Computed values

Within PBEsol, a single Bi adatom at an A step (with a square microfacet) of Ag(111) (remark: the same calculation in r2SCAN+rVV10 missed its lab check on metal adatoms) is found to have an atomic adsorption energy at the ascending step edge, relative to the free atom (negative if bound) of -3.676 eV.